Calculated properties

r²SCAN ΔSCF on r²SCAN+rVV10 geometries predicts that a surface O atom (bonded to 2 La, and to Ti of the adsorbate; 0.1 Å below the adsorbate-free surface's top heavy atom) beside the adsorbed product of the step O-Ti(NMe2)3* + H2O → O-Ti(NMe2)2(OH)* + HNMe2 (earlier: Ti(NMe2)4 binds at O-H and loses NMe2 as HNMe2) on hydroxylated (0001) surface of hexagonal La2O3 with 10.0 OH groups per nm² (coverage 0.83 × 10¹⁴ cm⁻²) (remark: its lab check passed, but had no case like this; one of several forms of this termination; the surface is metastable, as it has a lower form; the substrate's O line converged slowly; the product may have lower forms) has an initial-state contribution to the O 1s core-level shift relative to the substrate peak of 0.83 eV.